{"compound": "trigonal CaBe2As2", "space_group": "P-3m1", "method": "r2SCANh", "calculated band gap [eV]": 1.41}
{"compound": "trigonal RbCaAu2As2", "space_group": "P-3m1", "method": "r2SCAN", "density [g/cm³]": 7.07, "energy above competing phases [meV/atom]": 19, "cohesive energy [eV/atom]": 3.31, "states at Fermi level [per eV per atom]": 0.27}
{"compound": "tetragonal CuAl3PN5(110) surface", "space_group": "P-42_1m", "method": "r2SCAN", "surface energy [J/m²]": 2.35}
{"compound": "trigonal AgTi3S6", "space_group": "P-31m", "method": "r2SCAN", "volume [Å³ per atom]": 19.6}
{"compound": "SrAu2F8", "space_group": "P4/nnc", "method": "HSE06", "calculated least direct gap [eV]": 4.40}
{"compound": "orthorhombic Sr2ScGaO5", "space_group": "Ima2", "method": "HSEsol", "calculated least direct gap [eV]": 4.53, "calculated band gap with spin-orbit coupling [eV]": 4.53, "density [g/cm³]": 4.95, "energy above competing phases [meV/atom]": -29}
{"compound": "InAl3S4", "space_group": "P2/m", "method": "r2SCAN+rVV10", "formation energy [eV per atom]": -0.90}
{"compound": "monoclinic Sr4Ag2O5", "space_group": "C2/m", "method": "HSE06", "volume [Å³ per atom]": 17.6}
{"compound": "tetragonal Ir2TlAs2", "space_group": "I4/mmm", "method": "PBEsol", "bulk modulus [GPa]": 72}
{"compound": "tetragonal NaBaHfSbO6(101) surface", "space_group": "P4_2/mmc", "method": "r2SCAN", "surface energy [J/m²]": 1.83}
{"compound": "hexagonal Ti6InGa", "space_group": "P-6m2", "method": "r2SCAN", "bulk modulus [GPa]": 109}
{"compound": "tetragonal BeGeTeO6", "space_group": "P4_2nm", "method": "DD-r2SCANH with spin-orbit coupling", "calculated band gap [eV]": 4.78}
{"compound": "tetragonal Ge2SiO6", "space_group": "P4_2/mnm", "method": "r2SCAN", "volume [Å³ per atom]": 8.8}
{"compound": "trigonal Ba3Au2Se2", "space_group": "P-3m1", "method": "r2SCAN", "formation energy [eV per atom]": -1.58}
{"compound": "ScNi3Cu2", "space_group": "P213", "system": "(210) surface", "method": "r2SCAN", "work function [eV]": 3.96}
{"compound": "cubic Li6MgTe4", "space_group": "Fd-3m", "method": "r2SCAN+rVV10", "formation energy [eV per atom]": -1.06}
{"compound": "monoclinic LiBiS2", "space_group": "C2/c", "method": "DD-RSH-CAM with spin-orbit coupling", "calculated excess of the least direct gap over the band gap by DD-RSH-CAM [eV]": 0.15}
{"compound": "Sb2TeSe5", "space_group": "Cmcm", "method": "r2SCAN+rVV10", "volume [Å³ per atom]": 31.7}
{"compound": "PaTcTe6SO16(SO4)3", "space_group": "P1", "method": "r2SCAN+rVV10", "density [g/cm³]": 4.94, "energy above competing phases [meV/atom]": 62, "cohesive energy [eV/atom]": 4.48}
{"compound": "orthorhombic PrRu2Si2", "space_group": "Fddd", "method": "r2SCAN", "spin polarisation of the current, negative for the minority spin [%]": 0.00, "lowest plasma frequency of any direction [eV]": 2.65, "highest plasma frequency of any direction [eV]": 3.98, "resistivity times mean free path [10⁻¹⁶ Ω m²]": 18.9, "resistivity times mean free path, along the best axis [10⁻¹⁶ Ω m²]": 13.3, "resistivity times mean free path, along the worst axis [10⁻¹⁶ Ω m²]": 26.2}
{"compound": "orthorhombic ZrCoGe(112) surface", "space_group": "Pnma", "method": "r2SCAN", "surface energy [J/m²]": 1.98}
{"compound": "cubic Sc3AsS3", "space_group": "Pm-3m", "method": "HSE06", "calculated band gap [eV]": 0.49}
{"compound": "triclinic MgNiAl6V8O32", "space_group": "P1", "method": "r2SCAN+rVV10", "formation energy [eV per atom]": -2.61}
{"compound": "CdIn3GeN5", "space_group": "P21", "method": "r2SCAN", "calculated band gap [eV]": 0.46}
{"compound": "monoclinic Ni2BeSi", "space_group": "P2_1", "method": "r2SCAN", "shear modulus [GPa]": 110, "Young's modulus [GPa]": 280}
{"compound": "tetragonal Ag2ZnSnS4", "space_group": "I-42m", "method": "r2SCAN", "formation energy [eV per atom]": -0.48}
{"compound": "LaYMgTeSe3", "space_group": "Pnma", "method": "r2SCAN", "volume [Å³ per atom]": 31.8}
{"compound": "orthorhombic NbMoN3(102) surface", "space_group": "Cmcm", "method": "PBEsol", "work function [eV]": 3.93}
{"compound": "In5O5(OH)Cl4", "space_group": "P21/m", "method": "optB86b-vdW", "formation energy [eV per atom]": -1.51}
{"compound": "La2TiRuO6", "space_group": "P21/c", "system": "(112) surface", "method": "r2SCAN", "surface energy [J/m²]": 1.37}
{"compound": "RuPt4", "space_group": "R-3m", "method": "r2SCAN", "magnetic moment [μB per atom]": 0.00}
{"compound": "tetragonal ZrNbTe8(110) surface", "space_group": "P4/mcc", "method": "r2SCAN+rVV10", "surface energy [J/m²]": 0.36}